Calculated properties

* AlN, Y-N pair (Y(Al)–N(i)), charge +1, spin 1, about C1 symmetry, nucleus: N with 4 Al at 1.85 to 1.91 Å, 3.61 Å from the atom with the most spin: PBEsol on HSE06 geometries isotropic ¹⁴N hyperfine coupling a 3.02 MHz, axial ¹⁴N hyperfine coupling b (A∥ = a + 2b) 1.07 MHz, quadrupole coupling eQVzz/h of ¹⁴N -0.39 MHz, net spin on the atom (in its Voronoi cell) 0.043 electrons